Computed values

Calculations on a Ga dangling bond (backed by two As and one O) near the interface of Al2O3 on cation-terminated In0.5Ga0.5As(001) (0.5 Å into the In0.5Ga0.5As from interface 1, the upper cation-terminated (001) face of In0.5Ga0.5As against Al2O3, total charge +1, reaction: Ga-H → bare Ga + H in a nearby bond) with HISS + transition-state theory with a kT/h prefactor (remark: one path at one site in one model; the bonds that change differ from those named; a higher saddle may be missing; not checked against measurements) yield a decadic logarithm of the ZPVE-corrected rate constant of the reverse reaction in s⁻¹ at 125 °C of 0.1 and a decadic logarithm of the ZPVE-corrected rate constant of the reverse reaction in s⁻¹ at 400 °C of 5.5.
With HISS + transition-state theory with a kT/h prefactor, we obtain for a regular O atom near the interface of amorphous SiO2 on amorphous InGaZnO4 (2.2 Å into the amorphous InGaZnO4 from interface 1, total charge +1, reaction: O-H → H on another O, sought towards the channel's middle) (remark: one path at one site in one model; the products have a lower arrangement; not checked against measurements) a decadic logarithm of the ZPVE-corrected rate constant of the reverse reaction in s⁻¹ at 125 °C of 8.3 and a decadic logarithm of the ZPVE-corrected rate constant of the reverse reaction in s⁻¹ at 400 °C of 10.4.
With HSE06 + transition-state theory with a kT/h prefactor, we obtain for a C DB backed by three Si atoms near the interface of SiO2 with the polar faces of 4H-SiC, interface model 3 (0.8 Å into the 4H-SiC from interface 2, the C face, (000-1), of 4H-SiC against SiO2, total charge 0, reaction: C• + H2 → C-H + H) (remark: one path at one site in one model; this method missed its lab check) a decadic logarithm of the ZPVE-corrected rate constant of the reverse reaction in s⁻¹ at 125 °C of 10.8 and a decadic logarithm of the ZPVE-corrected rate constant of the reverse reaction in s⁻¹ at 400 °C of 11.9.